| Formula | Case | Theory | Remark | Solute binding energy at the most stable site relative to a substitutional site in bulk RuAl, negative if bound [eV] |
|---|---|---|---|---|
| Ru-site Al at the [1-10] symmetric tilt Σ3 (112) grain boundary in CsCl-type RuAl | antisite atoms at a planar density of 1 per 0.87 nm² | RPBE | not checked against measurements | -0.51 |